First-principles data

crystal & symmetry & theory & ΔE(R-3c − this structure) [eV per atom] & ΔE(Pbca − this structure) [eV per atom] \\
\hline
Rh2O3 & Pbcn & rev-vdW-DF2 & 0.016 & 0.005 \\